Calculated properties

Formula & System & Method & Remark & a$_{iso}$(²⁷Al) [MHz] & ²⁷Al anisotropic hyperfine constant b (A∥ = a + 2b) [MHz] \\
\hline
AlN & sodium-on-aluminum substitution, charge +1, spin 3/2, about C3v symmetry, nucleus: Al with 4 N at 1.86 to 1.90 Å, 3.22 Å from the atom with the most spin, mean of 3 alike & PBEsol on HSE06 geometries & the isotropic part lacks core polarization & -4.23 & 0.27 \\